Computed values

BaCo2As2 [No. 139], under biaxial strain of +4.5% in the (001) plane, other dimensions fixed; DFT (PBE); total magnetic moment per atom 0.2 μB per atom
hexagonal Sb4GeTe7; r²SCAN+rVV10; ρ 6.314 g cm⁻³; average nearest-neighbor distance ⟨d_NN⟩ 3.010 Å; length of lattice vector a 4.275 Å; unit-cell parameter c 24.14 Å; average distance from the Sb site to its 6 nearest neighbors 3.087 Å; vs experiment: density 6.503 g/cm³ (trigonal, calculated from lattice parameters), a = 4.21, c = 23.65 Å (hexagonal)